DFT (LDA) predicts that the (101) facet of AlSb (P4_2/mnm) (11.3-Å-thick slab) has an ionisation energy of 5.1 eV. In the lab, AlSb (phase not stated) shows an ionisation energy of 5.22 eV (photothreshold). hybrid DFT (HSE06) predicts that the (010) surface of InGaN2 (Pmc21) (11.6 Å film) has an ionisation energy of 5.3 eV. DFT-PBEsol gives Br incorporated on the I sublattice in a sheet of AcPtI (x_Br = 5.56%) an ionisation energy of 4.8 eV. DFT (r2SCAN) gives the (100) facet of ZrSnO4 (I-4m2) (4.0-Å-thick slab) an ionisation energy of 8.0 eV. DFT (r2SCAN) gives the (100) facet of Sr2CuGe2O7 (P-42_1m) (4.1-Å-thick slab) an ionisation energy of 5.2 eV. HSE06+D3 predicts that a two-dimensional crystal of Ga2TeS (P-3m1) (number of layers: 4) has an ionisation energy of 5.7 eV. DFT (LDA) predicts that the (100) facet of MgSn2Sb2 (Cmc2_1) (4.7-Å-thick slab) has an ionisation energy of 4.4 eV. DFT (r2SCAN) gives the (100) surface of LuAgTe2 (P-421m) (10.3 Å film) an ionisation energy of 5.5 eV. DFT-PBEsol predicts that a neutral Hf-site vacancy in a sheet of Hf2SnS6 (periodic cell with 36 atoms) has an ionisation energy of 6.4 eV. N12-SX gives the (100) surface of Ag2ClBr (Fmm2) (11.2 Å film) an ionisation energy of 6.7 eV. hybrid DFT (HSE06) predicts that the (11-20) facet of LaFeO3 (R-3c) (5.4-Å-thick slab) (remark: doubtful) has an ionisation energy of 4.9 eV. DFT (LDA) gives the (010) facet of Sn3GeSi2 (Cm) (8.5 Å thick hydrogen-passivated film) an ionisation energy of 4.5 eV.